PBE0-D3(BJ) gives the gas-phase reaction Al(mmp)3 → Al(mmp)2 + mmp (mmp: 1-methoxy-2-methyl-2-propoxo) a shortest Al-O distance to the leaving ligand in the reactant of 1.711 Å, a maximum Al-O distance to the leaving ligand in the reactant of 3.557 Å, a Wiberg-Mayer bond order to the leaving group (total) of 0.70, a relaxed force constant of the breaking bond of 338 N/m, a q_Bader(LG), reactant (LG = leaving group) of -0.85 e and a non-ZPE-corrected dissociation energy to fragments in their unrelaxed geometries of 521 kJ/mol.